DFT results

crystal & symmetry & theory & E$_f$ [eV atom⁻¹] & lab value \\
\hline
ReB$_{2}$S$_{4}$ & P$\bar{1}$, No. 2 & r2SCAN+rVV10 & -0.5 & - \\
As$_4$LiMgY$_3$ & R3m, rhombohedral & r2SCAN+rVV10 & -1.5 & - \\
Mo$_7$O$_{30}$Sm$_7$ & P$\bar{1}$, triclinic & r2SCAN+U & -2.8 & - \\
CdCu$_2$Ga$_2$Hg$_3$Mg$_2$Te$_{10}$ & C2, monoclinic & r²SCAN & -0.4 & - \\
Sr2AgN & Cmcm & r²SCAN & -0.5 & - \\
AlNSi$_2$Zr$_5$ & Cmcm, orthorhombic & r²SCAN & -1.0 & - \\
AlGeLi & F$\bar{4}$3m, cubic & r²SCAN & -0.4 & - \\
LuCuO3 & Pbcm & r2SCAN+U+rVV10 & -2.3 & - \\
chromium(II) fluoride (CrF$_2$) & P2$_1$/c, monoclinic & r2SCAN+U & -2.7 & formation enthalpy = -778.2 kJ/mol, or -2.689 eV/atom (298.15 K) \\
neodymium oxytungstate (Nd$_2$WO$_6$) & C2/c, monoclinic & r2SCAN+U & -3.2 & formation enthalpy = -2831 kJ/mol, or -3.26 eV/atom \\
GaSe$_3$W & P3, trigonal & r2SCAN+rVV10 & -0.6 & - \\
Ba$_2$CsPd$_2$Si$_{15}$ & R3, rhombohedral & r²SCAN & -0.2 & - \\
BiPoSb & P3m1, trigonal & r2SCAN+rVV10 & -0.1 & - \\
Au$_2$CaNa$_2$ & P4$_2$/mnm, tetragonal & r²SCAN & -0.5 & - \\
Cs5SiBiAs2 & Pnma & r²SCAN & -0.5 & - \\
MnGa2O4 & Fd-3m & r2SCAN+U & -2.2 & - \\
CoIn$_2$Zn & P4$_2$/mnm, tetragonal & r²SCAN & 0.0 & - \\
zinc hydride (ZnH$_2$) & P4$_2$/mnm, tetragonal & r²SCAN & 0.2 & - \\
tungsten disulfide (WS$_2$) & Pnnm, orthorhombic & r2SCAN+rVV10 & -0.5 & WS2 (hexagonal, P63/mmc): formation enthalpy = -259.4 kJ/mol (298 K) \\
BiO$_6$SbTi & P312, trigonal & vdW-DF-cx & -2.0 & - \\
CuOTl & P2$_1$/m, monoclinic & r2SCAN+U & -0.6 & - \\
CdCu$_2$Se$_3$SiTe & Cm, monoclinic & HSE & -0.5 & - \\
RhSn & P6/mmm, hexagonal & GGA-PBEsol & -0.5 & - \\
MgN$_3$Zr$_2$ & I4$_1$/amd, tetragonal & r²SCAN & -1.7 & - \\